Simulation summary

According to r2SCAN, the (112̄0) facet of KBaSb in P6₃/mmc (6.0 Å thick film) has a surface energy γ of 0.43 J/m².